First-principles data

In2Rh4NbTa3 in No. 38 by PET-OMat-S (machine-learned potential) => volume 17.2 Å³ per atom